Simulation summary

Hf3ZrRh2 (P4/mmm), neutral Rh vacancy, 24-atom cell, from the pure elements
functional: HSE06 hybrid DFT
remark: doubtful: it includes the strain energy of another functional's geometry
energy of formation: 2.87 eV

Al1 Bi4 H4 In3 Rb4 (P3m1)
functional: DFT (PBEsol)
mean atomic volume: 29.5 Å³ per atom

neodymium oxybromide (NdOBr) (P4/nmm)
functional: HISS
largest on-site spin moment: 2.920 Bohr magnetons

Mo1 O6 Ra2 Y1 (Fm-3m)
functional: HSE06 hybrid DFT
density of states within about 0.2 eV of the Fermi energy: 0.335 states/eV per atom